Calculated properties

With hybrid DFT (HSE06), we obtain for the (100) facet of TiCuSb (titanium copper antimonide) in I4/mmm, #139 (11.6 Å slab) a N(E) within ~0.2 eV of E_F of 0.405 states/eV per atom.
With MACE-MPA-0 (machine-learned potential), we obtain for Sc6Ru5 in Immm a formation energy of -0.48 eV atom⁻¹.
With DFT (PBEsol), we obtain for the (010) facet of SrLaAuSTe2 in Cmcm, #63 (7.2 Å slab) an E_surf of 0.57 J/m2.
Calculations on a Fe substitutional on Si (FeSi) in α-cristobalite silicon dioxide (Fe doping level: 25%) with DFT (r2SCAN) yield a total spin magnetic moment of the cell of 4 Bohr magnetons and a largest on-site spin moment of 3.103 Bohr magnetons.
With PET-OMat-S (machine-learned potential), we obtain for the neutral Si vacancy (VSi) (site 3 of 3) in WTiSi3C5 in P3m1, #156 (relative to the pure elements, supercell of 40 atoms) a defect formation enthalpy ΔH_f of 4.86 eV.
Calculations on intermetallic ZrAuIn in P6_3mc, #186 with DFT (PBEsol) yield a N(E) within ~0.2 eV of E_F of 0.321 states/eV per atom, an isotropic shear modulus μ (Hill approximation) of 54.08 GPa, an E_Hill of 139.9 GPa, an elastic tensor component C11 of 217.7 GPa, an elastic tensor component C12 of 112.5 GPa and an elastic tensor component C13 of 71.19 GPa.
Calculations on a Cd substitutional on Mg (CdMg) in intermetallic MgWPt2 in P4/mmm, #123 (site fraction 1/8) with DFT (PBEsol) yield a N(E) within ~0.4 eV of E_F of 0.497 states/eV per atom.
With DFT (r2SCAN), we obtain for intermetallic VW5Mo6 in Immm, #71 a N(E) within ~0.4 eV of E_F of 0.461 states/eV per atom.
Calculations on a neutral La-on-Mg antisite (LaMg) (next to 4 Ca and 4 La) in intermetallic Ca3Mg4La in P4/mmm, #123 (32-atom simulation cell) with hybrid DFT (HSE06) yield a N(E) within ~0.4 eV of E_F of 0.750 states/eV per atom.
With r²SCAN+SOC, we obtain for Ti2Ru3Ga in P-3m1 a N(E) within ~0.4 eV of E_F of 0.551 states/eV per atom.
Calculations on a Se substitutional on C (SeC) in Ti3ZnCN in P-3m1, #164 (site fraction 1/8) with DFT (r2SCAN) yield an energy of substitution of 2.31 eV.
With hybrid DFT (HSE06), we obtain for the (001) facet of RuAsSe in P2_1/c, #14 (11.3 Å slab) (remark: doubtful: it includes the strain energy of another functional's geometry) an E_surf of 1.10 J/m2.
Calculations on PdTl2Br6 (palladium thallium bromide) in Fm-3m, #225 with hybrid DFT (HSE06) yield a formation energy of -0.68 eV atom⁻¹.
Calculations on the neutral In vacancy (VIn) (next to 2 As, 1 P and 1 Sb) in In5P3AsSb in Cm, #8 (30-atom simulation cell) with hybrid DFT (HSE06) yield a theoretical largest gap near E_F of 0.319 eV, a theoretical energy gap between occupied and unoccupied states of 0.319 eV, a total spin magnetic moment of the cell of 1 Bohr magnetons and a largest on-site spin moment of 0.177 Bohr magnetons.
With WC, we obtain for a neutral C vacancy (site 1 of 2) in V4C3 in Cmmm (28-atom cell, V-rich) (remark: doubtful: it includes the strain energy of another functional's geometry) a defect formation enthalpy ΔH_f of 0.95 eV.
With DFT (r2SCAN), we obtain for neutral H at an interstitial site (H_i) in intermetallic TaRh2Ni in P4/mmm, #123 (32-atom simulation cell) a N(E) within ~0.4 eV of E_F of 0.599 states/eV per atom.